First-principles data

## Ge2Si3 (#8), As_{Si} defect (site 4 of 6), 1 of 18 replaced
SCAN results
remark: doubtful: it includes the strain energy of another functional's geometry
substitution energy E_sub: 0.63 eV

## Ta4Nb2O15 (#8)
MACE-MPA-0 (machine-learned potential) results
isotropic shear modulus μ (Hill approximation): 45.95 GPa
E_Hill: 121.2 GPa
highest phonon frequency at q = 0 for the cell used in the calculation: 892.9 cm^-1
energy relative to the composition-weighted average of Ta2O5 and Nb2O5 in their Cm forms: -1.571 meV atom⁻¹
VRH Poisson's ratio: 0.319
speed of sound (longitudinal, polycrystalline): 5.041 km/s